{"formula": "LaCuO₃", "sg": "P2₁/c, no. 14", "xc": "r2SCAN + SOC", "valence-band spin-splitting energy [meV]": 0.00, "spin-splitting coefficient αVB [eV Å]": 0.00, "energy separation of the spin-split conduction bands [meV]": 0.00, "spin-splitting coefficient αCB [eV Å]": 0.00}
{"formula": "ordered Na₀.₆₂₅Li₀.₃₇₅Br", "sg": "R-3m, no. 166", "xc": "r2SCAN + SOC", "valence-band spin-splitting energy [meV]": 0.00, "spin-splitting coefficient αVB [eV Å]": 0.00, "energy separation of the spin-split conduction bands [meV]": 0.00, "spin-splitting coefficient αCB [eV Å]": 0.00}
{"formula": "K3Mg2CdF9", "sg": "P-3m1", "xc": "r2SCAN + SOC", "valence-band spin-splitting energy [meV]": 0.00, "spin-splitting coefficient αVB [eV Å]": 0.00, "energy separation of the spin-split conduction bands [meV]": 0.00, "spin-splitting coefficient αCB [eV Å]": 0.00}
{"formula": "Ra₂ZnF₆", "sg": "I4/mmm, no. 139", "xc": "r2SCAN + SOC", "valence-band spin-splitting energy [meV]": 0.00, "spin-splitting coefficient αVB [eV Å]": 0.00, "energy separation of the spin-split conduction bands [meV]": 0.00, "spin-splitting coefficient αCB [eV Å]": 0.00}